First-principles data

Calculations on MgBa$_{2}$SbO$_{6}$ [Fm-3m, #225] with vdW-DF2 yield a bulk modulus of 104 GPa.
With GGA-PBEsol, we obtain for Sn$_{3}$Pt$_{4}$SiS$_{4}$ [P1, #1] an E$_{form}$ of -0.66 eV per atom.